Within optB88-vdW//rev-vdW-DF2, CH$_3$Br_ads on molybdenum (110) (remark: the same calculation in rev-vdW-DF2 missed its lab check on binding energies) is found to have a harmonic free energy of adsorption at 10 Pa (200 °C) of 0.18 eV, a harmonic free energy of adsorption at 10 Pa (300 °C) of 0.40 eV and a harmonic free energy of adsorption at 10 Pa (400 °C) of 0.62 eV.